Simulation summary

| Compound | Symmetry | System | Method | Remark | Result |
|---|---|---|---|---|---|
| NaAcPo2 | R-3m | - | r2SCAN+rVV10 | - | m*_DOS (electrons) 1.1 m_0; Nc at room temperature 3e+19 cm⁻³; energy difference between the first and second conduction bands 1.73 eV; valence-band hole effective mass 0.73 m_0; valence band DOS mass 1.5 m_0; effective density of states for holes at room temperature 4.6e+19 cm⁻³ |
| BiLaO₄ | I4₁/a | - | r²SCAN | elastically unstable | C16 -40.1 GPa |
| Mg₁₀TiSnO₂₀B₄ | C2/m | - | r²SCAN | - | enthalpy of formation -2.88 eV per atom |
| AgSeF6 | Fm-3m | - | r²SCAN | - | enthalpy of formation -1.55 eV per atom |
| Zr₃Mg | P4/mmm | - | r²SCAN | - | real part of the dielectric function at 633 nm -6.3; imaginary part of the dielectric function at 633 nm 22 |
| In3Ga | Cmcm | - | r²SCAN | - | nearest-neighbour In–Ga distance 2.97 Å |
| BiAgS₂ | I4₁/amd | - | r²SCAN | - | number of electrons in occupied 4d states per Ag atom 9.9; barycentre of the filled part of the Ag 4d band referenced to the valence band edge Ev -3.32 eV; number of electrons in occupied 6s states per Bi atom 1.9; barycentre of the filled part of the Bi 6s band referenced to the valence band edge Ev -10.89 eV; number of electrons in occupied 6p states per Bi atom 2.2; number of electrons in occupied 3p states per S atom 4.8 |
| Co₂F₅ | P1̄ | - | r2SCAN+U | - | calculated bandgap 0.88 eV |
| In₆Pt₄Y | I4̄2m | - | r²SCAN | - | average imaginary part of the interband relative permittivity (800–2500 nm) 18 |
| La4BiSb2N2 | C2/m | 121Sb Mössbauer spectrum | r2SCAN+rVV10 | - | Sb isomer shift δ (vs. InSb) 0.23 mm/s; signed quadrupole coupling constant (QCC) of Sb 7.86 mm/s; principal EFG component Vzz at the Sb site -17.9 ×10²¹ V/m²; η of the EFG at Sb 0.49 |
| Y₆P₂NS₃ | C2/m | - | r²SCAN | - | lightness (L*) 40; CIELAB a* 20; colour coordinate b* -20; chroma C* 29 |
| HfNbAl2 | P4/mmm | - | r²SCAN | - | size of the Nb NMR quadrupolar coupling CQ 38.2 MHz; highest nuclear quadrupole resonance frequency of niobium 6.36 MHz; principal EFG component Vzz at the Al site -2.70 ×10²¹ V/m²; η of the EFG at Al 0.08; size of the Al NMR quadrupolar coupling CQ 9.57 MHz; highest nuclear quadrupole resonance frequency of aluminum 2.87 MHz |